Computed values

| formula | symmetry | functional | remark | result |
|---|---|---|---|---|
| Nb<sub>4</sub>Ru(10-10) | R-3m | DFT-r2SCAN | - | work function 3.8 eV |
| NaAs | P2<sub>1</sub>/c | ensemble Monte Carlo (on r2SCAN's valleys corrected by HSE06) | with couplings borrowed from higher states | electron v<sub>d</sub> (100 kV/cm) 0.61 10⁷ cm/s |